DFT results

Compound & Symmetry & Case & Functional & Remark & Result \\
\hline
Ba2HfO4 & I4/mmm & - & RS-DDH & - & calculated band gap 5.60 eV \\
VPd₂Pt intermetallic & P4/mmm & (100) biaxial strain, ε_∥ = -2.4%, ε_⊥ = 0 & rSCAN & - & magnetic moment per atom 0.33 μB per atom \\
AuBiS2 & R-3m & +0.75% biaxial strain in the (0001) plane & GGA-PBEsol & - & calculated direct band gap 1.367 eV \\
VNb₂TaC₄ (vanadium niobium tantalum carbide) & Pmmm & - & r2SCAN-L & - & volume per atom 10.8 A^3/atom \\
Mg₃CdO₄ (magnesium cadmium oxide) & P4/nmm & - & SOGGA & - & formation enthalpy -2.22 eV atom⁻¹ \\
GaScN₂ (gallium scandium nitride) & C2/m & - & SevenNet-0 (machine-learned potential) & - & volume per atom 10.8 A^3/atom \\
TaPd2Ni & P4/mmm & -3.6% biaxial strain in the (001) plane & r²SCAN & - & unit cell dimension a 3.692 Å; cell parameter along the c axis 4.055 Å; crystal density 13.59 g/cm^3; mean NN distance 2.611 Å; distance from tantalum to the closest atom in its first coordination shell 2.611 Å; d_max from Ta to its first coordination shell 2.742 Å \\
δ-AuSn & P6₃/mmc & ε_biax = -2.4% in the (0001) plane & vdW-DF & doubtful & E_strain 6.910 meV atom⁻¹ \\